Q: What does HSE give for lithium yttrium lutetium arsenide (Li6YLuAs4) (C2/m, No. 12)?
A: The minimum first-shell coordination distance d_min of As is 2.508 Å and the largest As–ligand distance in the first coordination shell is 2.986 Å.

Task: estimate the GGA-PBEsol result for InAl3Bi4 (P3m1).
Answer: calculated Eg 0.00 eV

Task: estimate the HSE result for Ga5NP4 (I-4, No. 82).
Answer: calculated Eg 2.35 eV

Q: What does GGA-PBEsol give for Al4P2AsSb (P3m1, No. 156)?
A: The C13 is 37.00 GPa, the C33 is 147.6 GPa, the C44 is 29.43 GPa, the VRH Poisson's ratio is 0.280, the empirically predicted hardness HV is 5.620 GPa and the longitudinal sound speed in the polycrystalline material is 6.066 km s⁻¹.

Q: What does GGA-PBEsol give for Mg2Zn2STeSe2 (Pmm2)?
A: The ΔHf is -0.87 eV per atom.

Task: estimate the PET-MAD-S 1.6 (machine-learned potential) result for Ba2N2F (C2/c, No. 15) (remark: without LO-TO splitting).
Answer: highest optical phonon frequency at Γ 1311 cm⁻¹

Task: estimate the PET-MAD-S 1.6 (machine-learned potential) result for ZrIn3 (I4/mmm) (remark: without LO-TO splitting).
Answer: highest optical phonon frequency at Γ 185 cm⁻¹

Q: What does r²SCAN give for ScGaAlN3 (Imm2) (-3% biaxial strain in the (001) plane)?
A: The largest N–ligand distance in the first coordination shell is 2.190 Å and the (001) out-of-plane strain is 1.485 %.

Task: estimate the PET-OMat-S (machine-learned potential) result for Ga2BiSbS4 (P2).
Answer: mean atomic volume 22.9 Å³ per atom

Task: estimate the r²SCAN result for intermetallic ZrNi2 (Fd-3m, No. 227).
Answer: density of states N(E) averaged over approximately EF ± 0.2 eV 0.930 states/eV per atom and isotropically averaged Drude plasma energy 3.562 eV

Task: estimate the HSE result for Li2MoOF5 (Cm).
Answer: largest single-site spin moment (m_max) 0.532 Bohr magnetons

Task: estimate the rMS-RPBEl result for intermetallic Ti5MoCo4 (P4/mmm, No. 123) ((110) biaxial strain, ε = -1.5%).
Answer: density of states N(E) averaged over approximately EF ± 0.2 eV 0.958 states/eV per atom